[rev-vdW-DF2//r²SCAN+rVV10] NO adsorbed on GaN(0001), with NH2 on three in four of the top Ga atoms and NH3 on the rest, coverage 0.95 per nm², intact (remark: not checked against measurements; the slab has an unscreened polarization field): adsorption energy (negative if bound) = -0.20 eV
[RPBE//rev-vdW-DF2] Ru(tmm)(CO)3 adsorbed on Al-terminated RuAl(100) precovered with 16.1 H per nm², 1.61 nm² cell, tmm: trimethylenemethane (remark: the same calculation in rev-vdW-DF2 missed its lab check on clean surfaces): adsorption energy (negative if bound) = -0.34 eV, change in adsorption energy from the clean surface (positive if weaker) = -0.08 eV
[HSE06-D3//r²SCAN+rVV10] hexafluorobutadiene adsorbed on Si0.5Ge0.5(100)-(2×1), with one Cl on each dimer atom, associative (non-dissociative) adsorption at 0.82 nm⁻² (remark: not checked against measurements; one random arrangement of the alloy): adsorption energy (negative if bound) = -0.27 eV
[rev-vdW-DF2] PtF6 adsorbed on Si-terminated PtSi(011) (axes b < a < c) precovered with 3.8 CH3 per nm², 1.58 nm² cell (remark: this method missed its lab check on clean surfaces; an adsorbed state may be short-lived; it may split as it lands): adsorption energy (negative if bound) = -6.85 eV
[RPBE//rev-vdW-DF2] SiH₄ adsorbate on the Si termination of TaSi₂(101̄2) with an existing N(CH₃)₂ adlayer (3.9 N(CH₃)₂ nm⁻²), in-plane cell area 1.53 nm² (remark: the same calculation in rev-vdW-DF2 missed its lab check on clean surfaces; the layer rearranges into a higher form than its reference, and a lower one may exist): adsorption energy (negative if bound) = 0.58 eV
[rev-vdW-DF2] NO* on dmpd-precovered Ru(0001) (1.3 dmpd/nm²), 1.59 nm² cell, dmpd: 2,4-dimethylpentadienyl (remark: this method missed its lab check on clean surfaces): adsorption energy (negative if bound) = -3.04 eV
[rev-vdW-DF2] Ir(EtCp)(chd) adsorbed on Ir(211) precovered with 5.5 H per nm², 1.82 nm² cell, chd: 1,3-cyclohexadiene (remark: this method missed its lab check on clean surfaces; an adsorbate's ring lies on the surface, and has nearly left its metal): adsorption energy (negative if bound) = -3.57 eV, change in adsorption energy from the clean surface (positive if weaker) = 1.40 eV
[optB88-vdW//rev-vdW-DF2] CH3CHCH2 adsorbed on Sc/Si-terminated ScSi(010) (axes c < a < b) (remark: the same calculation in rev-vdW-DF2 missed its lab check): adsorption energy (negative if bound) = -0.87 eV, formation energy (against CH4(g) and H2(g)) = 1.93 eV
[optB88-vdW//rev-vdW-DF2] CH4 adsorbed on Si-terminated NbSi2(10-12) precovered with 7.8 CH3 per nm², 1.53 nm² cell (remark: the same calculation in rev-vdW-DF2 missed its lab check on clean surfaces; the surface itself rearranges; may include a further rebuilding of the surface): adsorption energy (negative if bound) = -0.20 eV, change in adsorption energy from the clean surface (positive if weaker) = -0.03 eV
[RPBE-D3//r²SCAN+rVV10] enol tautomer of acetylacetone on pristine GaP(110), associative (non-dissociative) adsorption at 0.80 nm⁻² (remark: the same calculation in r2SCAN+rVV10 missed its lab check): adsorption energy (negative if bound) = -0.80 eV
[r²SCAN+rVV10//rev-vdW-DF2] Cl(ads) on Mo₃Si(110) (Si termination, O precoverage 5.9 nm⁻²), in-plane cell area 1.35 nm² (remark: the same calculation in rev-vdW-DF2 missed its lab check on clean surfaces): adsorption energy (negative if bound) = -3.42 eV, change in adsorption energy from the clean surface (positive if weaker) = -0.07 eV
[ωB97M-V//r²SCAN+rVV10] O3 adsorbed on GaAs(100)-(2×2), ending in As-S pairs, coverage 0.78 per nm², intact (remark: not checked against measurements; at best metastable, as a reacted form is lower in r2SCAN+rVV10): adsorption energy (negative if bound) = -1.76 eV
[rev-vdW-DF2] TiF₄ adsorbate on the Al termination of Al₃Ti(110) with an existing CH₃CH(CH₂)CH₃ adlayer (3.6 CH₃CH(CH₂)CH₃ nm⁻²), in-plane cell area 1.4 nm² (remark: this method missed its lab check on clean surfaces): adsorption energy (negative if bound) = -1.45 eV, change in adsorption energy from the clean surface (positive if weaker) = 0.89 eV
[RPBE-D3//r²SCAN+rVV10] TaCl₅ adsorbed at the bare (0001) face of β-Si₃N₄, associative (non-dissociative) adsorption at 0.67 nm⁻² (remark: not checked against measurements; partly dissociated, with a bond stretched by over 18%; the surface is metastable, as it has a lower form): adsorption energy (negative if bound) = -3.94 eV
[rev-vdW-DF2//r²SCAN+rVV10] MgCp2 adsorbed on bare In0.5Ga0.5As(110), associative (non-dissociative) adsorption at 0.69 nm⁻² (remark: the same calculation in r2SCAN+rVV10 missed its lab check; partly dissociated, with a bond stretched by over 18%; the alloy is an ordered stand-in): adsorption energy (negative if bound) = -0.81 eV
[r²SCAN+rVV10//rev-vdW-DF2] CH3C(CH2)OH adsorbed on Pt(111) (remark: the same calculation in rev-vdW-DF2 missed its lab check): adsorption energy (negative if bound) = -1.82 eV, formation energy (against CH4(g), H2O(g) and H2(g)) = 1.91 eV